## Ir1 La3 S2 (space group Immm, No. 71)
r2SCAN+rVV10 results
V/N: 26 A^3/atom